First-principles data

- LaV4Ag3O12 [C2/m]: PBE+U cell volume per atom 11.3 Å^3/atom